Computed values

GGA-PBEsol predicts that C4Ti3Zr [Cmmm, No. 65] has a theoretical band-gap energy of 0.00 eV.